We ran HISS on an unsaturated bond on a Si atom bonded to three C atoms, close to the interface of SiO₂ on the polar faces of 4H-SiC, model 2 (0.8 Å into the 4H-SiC from interface 1, the Si face, (0001), of 4H-SiC against SiO2) (remark: one site in one model; the same calculation in HSE06 failed its lab check) and found that its +1/0 trap level above the valence band edge of 4H-SiC is 2.07 eV and its 0/-1 trap level above the valence band edge of 4H-SiC is 3.43 eV.